r2SCAN predicts that CaCoCrWSe6 (P1) (remark: the magnetic order is undecided) has a total magnetic moment per atom of 0.0 Bohr magnetons per atom.
r2SCAN predicts that Fe18C5 (P312) has a total magnetic moment per atom of 1.9 Bohr magnetons per atom.